NiRh2IrAl4 [R-3m] / r2SCAN / minimum Rh–Al interatomic distance: 2.52 Å / minimum Ni–Al interatomic distance: 2.54 Å / minimum Ir–Al interatomic distance: 2.58 Å
Li5PaO5 [C2/m] / r2SCAN / minimum Li–O interatomic distance: 1.90 Å / minimum Pa–O interatomic distance: 2.12 Å
Cu3In [I4/mmm] / r2SCAN / closest Cu–Cu contact distance: 2.67 Å / minimum Cu–In interatomic distance: 2.67 Å
PtAg6Au [P4/mmm] / r2SCAN / closest Ag–Ag contact distance: 2.86 Å / minimum Pt–Ag interatomic distance: 2.86 Å / minimum Ag–Au interatomic distance: 2.88 Å